Computed values

* YCu8Ga4 (I4/mmm): DFT (r2SCAN) average Bader charge of Y 1.72 e, average Bader charge of Cu -0.19 e, average Bader charge of Ga -0.04 e
* HgCu2CaBa2O6 (Hg1212): r2SCAN+U mean Ba Bader volume 24.0 Å^3, mean Ca Bader volume 11.1 Å^3, mean Cu Bader volume 10.5 Å^3, mean Hg Bader volume 31.8 Å^3, mean O Bader volume 13.4 Å^3
* RbCmS2 (P63/mmc): r2SCAN+rVV10 minimum Cm–S interatomic distance 2.82 Å, nearest-neighbour bond length d(Rb–S) 3.32 Å
* NpNiAg2O6 (R-3): r2SCAN+U magnetisation μ0M 0.096 T, spin polarization at EF 99 %
* ScNi4Ga (F-43m): DFT (r2SCAN) mean Sc Bader volume 10.0 Å^3, mean Ni Bader volume 12.7 Å^3, mean Ga Bader volume 14.6 Å^3
* neltnerite (Mn6CaSiO12): r2SCAN+U shifted to the HSE06 gap calculated onset–gap separation (E_onset − E_gap) 0.20 eV, direct absorption onset at α = 10 μm⁻¹ 3.23 eV, direct-transition absorption coefficient α(589 nm) 0.00 per μm, limiting efficiency of a 0.5-micrometre-thick solar cell based on the direct absorption spectrum 13.6 %
* Ta3NdO9 (P21/m): hybrid DFT (HSE06) (remark: 4f levels left out) calculated electronic band gap 4.81 eV
* Rb2Ag2ZrSeS3 (P1): r2SCAN+rVV10 effective electron mass at 4° to the [01−1] direction 0.38 m_e, effective electron mass at 13° to the [011] direction 0.41 m_e, me* (9° from a*) 0.51 m_e
* SnRh2Si (P21/c): DFT (r2SCAN) atomic volume 16.1 Å^3/atom
* SrY4Zn5 (P4/mmm): DFT (r2SCAN) ħω_p (intraband, unscreened) 3.54 eV, unscreened plasma energy (minimum over polarisation directions) 2.12 eV, lowest plasmon energy ħω_pl 12.30 eV, solar absorptance αs (opaque) 45 %, T_vis of a 10 nm film 28 %, spectral width of the hyperbolic regime 0.00 eV
* IrSrSi (P213): DFT (r2SCAN) interband contribution to ε2 at 0.5 eV 54, interband contribution to ε2 at 0.75 eV 16, interband contribution to ε2 at 1 eV 12, interband contribution to ε2 at 1.25 eV 9.5, interband contribution to ε2 at 1.5 eV 11, interband contribution to ε2 at 2 eV 21
* Ba6Sb2AsTe (P21/c): r2SCAN+rVV10 D(EF) 0.27 per eV per atom
* AuK3Se13 (P2/c): r2SCAN+rVV10 K 3p orbital occupancy per atom 6.0, occupied K 3p band centre relative to the VBM -13.50 eV, Au 5d orbital occupancy per atom 9.4, occupied Au 5d band centre relative to the VBM -4.53 eV, Se 4p orbital occupancy per atom 4.3, occupied Se 4p band centre relative to the VBM -2.91 eV
* LiBaAcO3 (Cmcm): r2SCAN shifted to the HSE06 gap index of refraction for a-polarized light (589 nm) 1.97, RI at 589 nm (along b) 1.92, refractive index nc at 589 nm 1.92
* CeKP4O12 (P21): r2SCAN+U Vzz(K) 2.14 ×10²¹ V/m², η of the EFG at K 0.73, modulus of the potassium nuclear quadrupole coupling e²Qq/h 3.12 MHz, frequency of the uppermost K NQR line 1.70 MHz
* TaZrB3 (Cmcm): DFT (r2SCAN) (remark: metallic, and in good metals electrons carry most of the heat) bulk modulus divided by modulus of rigidity 1.17, longitudinal elastic wave velocity (vl) 7.77 km s⁻¹, shear wave velocity 4.91 km s⁻¹, vm 5.41 km s⁻¹, Debye temperature (ΘD) 732 K, minimum lattice contribution to the thermal conductivity 2.0 W m-1 K-1
* Mo2La2O9 (P1): r2SCAN + spin-orbit coupling valence-band spin splitting 7 meV, SOC-induced conduction-band spin splitting 8 meV
* Ni3MgSr2Ge4 (P-4m2): DFT (r2SCAN) interband contribution to ε2 at 0.5 eV 67, interband contribution to ε2 at 0.75 eV 37, interband contribution to ε2 at 1 eV 26, interband contribution to ε2 at 1.25 eV 21, interband contribution to ε2 at 1.5 eV 15, interband contribution to ε2 at 2 eV 9.7
* Ni9Hf2Mg (P4/mmm): DFT (r2SCAN) site-resolved magnetic moment (Hf) -0.04 μB
* Ti5HfC5 (C2/m): DFT (r2SCAN) elastic constant C44 145 GPa, elastic constant C55 165 GPa, elastic constant C66 150 GPa, elastic constant C15 -4.9 GPa, elastic constant C25 -1.6 GPa, elastic constant C35 4.6 GPa
* AlZn2Ca (Cmcm): DFT (r2SCAN) wavelength of the reflectance dip 530 nm, reflectance at the dip minimum 58 %
* SnAl2Pd5Ca2 (P4/mbm): DFT (r2SCAN) interband contribution to ε2 at 3 eV 7.4, interband contribution to ε2 at 5 eV 6.2
* Co2MnMo (Fm-3m): DFT (r2SCAN) site-resolved magnetic moment (Mo) 0.11 μB, site-resolved magnetic moment (Mn) 3.51 μB, site-resolved magnetic moment (Co) 1.62 μB
* Ga3Sr2Ge (Fmmm): DFT (r2SCAN) wavelength of the reflectance dip 420 nm, reflectance at the dip minimum 41 %
* PdNi3TiHf2As4 (Pm): DFT (r2SCAN) ρλ figure of merit along the worst transport axis 394 ×10⁻¹⁶ Ω m²
* Ga4Au3Sr (P4/mmm): DFT (r2SCAN) modulus of the gallium nuclear quadrupole coupling e²Qq/h 9.40 MHz, frequency of the uppermost Ga NQR line 5.11 MHz
* Na3Hg2 (P42/mnm): DFT (r2SCAN) ρλ figure of merit along the worst transport axis 30.4 ×10⁻¹⁶ Ω m²
* Bi3In3Zr10 (P-62m): DFT (r2SCAN) calculated SOC-corrected band gap 0.00 eV
* GaLi3GeO5 (Pna21): hybrid DFT (HSE06) calculated electronic band gap 5.29 eV
* OsCl4F2 (P-1): r2SCAN+rVV10 plasma energy ħω_p 1.44 eV, RMS Fermi velocity 2.16 ×10⁵ m/s, ρλ 55.1 ×10⁻¹⁶ Ω m², minimum plasma energy ħω_p 0.81 eV, ωp,max 1.88 eV, resistivity–mean free path product along the best axis 33.6 ×10⁻¹⁶ Ω m²
* In2AuPd2 (Cmc21): DFT (r2SCAN) In 5p orbital occupancy per atom 2.1, occupied In 5p band center relative to the Fermi level -3.73 eV
* ScKCs2As2 (Ibam): r2SCAN+rVV10 density-of-states mass of conduction electrons 0.59 m_e, 300 K effective density of conduction-band states NC 1.1e+19 per cm³, energy difference between the first and second conduction bands 0.06 eV, mh 1.0 m_e, hole DOS mass mdh 2.1 m_e, valence band effective density of states Nv at 300 K 7.9e+19 per cm³